When a Pb substitutional on In (PbIn) (site 7 of 7) in In₇AsSb₆ (space group Cm, no. 8) (1/21 substitution) is calculated with r²SCAN, the substitution energy is 1.13 eV.
We ran r²SCAN on a Ta substitutional on Y (TaY) in B2 YAl (1/16 substitution) and found that its substitution energy is 2.17 eV.
We ran GGA-PBEsol on In substituting for Bi in Ni5GaBi (space group P4/mmm) (1 in 4) and found that its substitution energy is -0.16 eV.
When Mn substituting for Ni (4-fold site) in Ni3S4 (space group I41/amd) (1 in 12) is calculated with LAK (remark: doubtful: it includes the strain energy of another functional's geometry), the substitution energy is 0.79 eV.
When an In substitutional on Ga (InGa) in Zr₃Ru₄Ga (space group R3̄m, no. 166) (1/4 substitution) is calculated with r2SCAN-L (remark: doubtful: it includes the strain energy of another functional's geometry), the substitution energy is 0.45 eV.
When a Bi substitutional on As (BiAs) (site 1 of 2) in Y₈SiAs₄S₃ (space group R3̄m, no. 166) (1/8 substitution) is calculated with GGA-PBEsol, the substitution energy is 1.81 eV.
When Ta substituting for Nb in Ti2NbZn (space group P4/mmm) (1 in 8) is calculated with rev-vdW-DF2 (remark: doubtful: it includes the strain energy of another functional's geometry), the substitution energy is 0.16 eV.
We ran r²SCAN on a Pb substitutional on Al (PbAl) in CoAl₂ (space group P4/mmm, no. 123) (1/16 substitution) and found that its substitution energy is 2.16 eV.
We ran GGA-PBEsol on Sc substituting for Nb (6-fold site) in Nb3B2 (space group P4/mbm) (1 in 18) and found that its substitution energy is 1.06 eV.
When a Mo substitutional on W (MoW) in HfW₄O₁₂ (space group I4/mmm, no. 139) (1/16 substitution) is calculated with r²SCAN (remark: doubtful), the substitution energy is 0.20 eV.
When a Zn substitutional on Mg (ZnMg) in BaCa₂Mg₂Sn₂ (space group R3̄m, no. 166) (1/8 substitution) is calculated with r²SCAN, the substitution energy is 0.03 eV.
When a Cs substitutional on K (CsK) in KBS₂ (space group R3̄c, no. 167) (1/6 substitution) is calculated with LDA (remark: doubtful: it includes the strain energy of another functional's geometry), the substitution energy is 0.01 eV.
When a Sc substitutional on Ni (ScNi) in B2 NiAl (1/16 substitution) is calculated with r2SCAN+rVV10, the substitution energy is 2.42 eV.
When Bi substituting for Mo (site 1 of 2) in Mo2VSnS8 (space group P3m1) (1 in 6) is calculated with rVV10, the substitution energy is 4.00 eV.
When a Ni substitutional on Mo (NiMo) in A15 Mo₃Si (1/24 substitution) is calculated with PET-OMat-S (machine-learned potential), the substitution energy is 1.11 eV.
We ran HSE06+D3(BJ) on a Sb substitutional on As (SbAs) in AsP₃ (space group Cm, no. 8) (1/12 substitution) and found that its substitution energy is 0.31 eV.